First-principles data

DD-RSH-CAM gives Na on Si's site in Si2CN4 (Aea2) a shortest Na–N separation, defect charge -2 of 2.22 angstrom, a Na displacement from the ideal lattice site, charge state -2 of 0.85 angstrom, a shortest Na–N separation, defect charge -3 of 2.22 angstrom and a Na displacement from the ideal lattice site, charge state -3 of 0.68 angstrom.